Within DFT (LDA), perovskite (SrTiO3)_8 containing 3 substitutional Sn at Ti positions (one special quasirandom structure, stress-free) (remark: not checked against measurements) is found to have an energy with respect to 0.625 SrTiO3 + 0.375 SrSnO3 in their perovskite phases of 36.7 meV per formula unit.